Calculated properties

formula  symmetry  theory  V/N [Å³/atom]
Mg2CdZn2S5  I-4m2  r²SCAN  21.9